Calculated properties

ScCo2 in Fd-3m by r²SCAN+rVV10 -> Sc spin moment 0.42 μ_B, Co spin moment 1.51 μ_B